DFT results

Rb2MnGeS4 (Fddd) by r2SCAN+rVV10 -> Weiss temperature -47 K
Li2NbVS4 (P-6m2) by r²SCAN -> V–S nearest-neighbor distance 2.42 Å, Nb–S nearest-neighbor distance 2.49 Å, Li–S nearest-neighbor distance 2.54 Å